Computed values

cassiterite (SnO₂), pair made of zinc at the tin position and an interstitial hydrogen atom, charge 0, spin 1/2, about C1 symmetry, nucleus: Sn with 6 O at 1.99 to 2.16 Å, 2.16 Å from the atom with the most spin; HSE (remark: the isotropic part lacks core polarization); smallest-magnitude principal value of the ¹¹⁹Sn hyperfine tensor: 119 MHz; intermediate-magnitude principal component of the tin-119 hyperfine interaction: 124 MHz; largest-magnitude principal value of the ¹¹⁹Sn hyperfine tensor: 141 MHz